{"compound": "D0c Pt3Al", "system": "W replacing Pt (W_Pt) (site 1 of 2), sublattice concentration 1/24", "method": "r2SCAN+SOC", "substitution energy [eV]": 1.2}
{"compound": "orthorhombic iron disilicide", "system": "Co replacing Fe (Co_Fe) (site 2 of 2), sublattice concentration 1/8", "method": "DFT (PBEsol)", "remark": "doubtful", "total spin magnetic moment of the cell [μB]": 0.082, "maximum spin magnetic moment on a single atom [μB]": 0.024}
{"compound": "rock-salt tin telluride", "system": "Bi replacing Te (Bi_Te), sublattice concentration 1/16", "method": "DFT-LDA", "remark": "doubtful", "substitution energy [eV]": 0.8}
{"compound": "Ca3RhCu", "space_group": "Pmmn", "system": "(100) surface, 12.6 Å film", "method": "rev-vdW-DF2", "calculated energy band gap [eV]": 0.0}